{"formula": "cubic La27As26I", "sg": "#221", "xc": "r2SCAN+rVV10", "magnetization M [μB/atom]": 0.00}
{"formula": "monoclinic W2SrO6", "sg": "#12", "xc": "r2SCAN+U", "bulk modulus B [GPa]": 98}
{"formula": "monoclinic Cd3K2Te4", "sg": "#6", "xc": "r2SCAN+rVV10", "calculated smallest direct gap [eV]": 1.99}
{"formula": "TiB2", "sg": "I41/amd", "case": "(101) surface", "xc": "PBEsol", "surface energy [J/m^2]": 4.14}
{"formula": "triclinic Pd7CdBrF15", "sg": "#1", "case": "(001)-oriented surface", "xc": "r2SCAN", "surface energy [J/m^2]": 0.58}
{"formula": "In2SnO5", "sg": "Cmcm", "xc": "HSE06", "calculated smallest direct gap [eV]": 3.09, "calculated band gap with SOC [eV]": 2.98, "volumetric mass density [g/cm^3]": 6.32, "ΔE vs. competing phases [meV atom⁻¹]": 42}
{"formula": "tetragonal Zr4Ba6O13", "sg": "#123", "xc": "r2SCAN", "Wulff-averaged surface energy [J/m^2]": 0.64, "proportion of the equilibrium particle surface occupied by the dominant facet type [%]": 58, "flatness of the minimum-surface-energy crystal shape": 2.64, "degree of elongation of the equilibrium particle shape": 1, "energy of formation for a particle 5 nanometres in size [eV/atom]": -3.245}
{"formula": "monoclinic Be9C3N2", "sg": "#10", "xc": "r2SCAN", "calculated band gap [eV]": 1.59}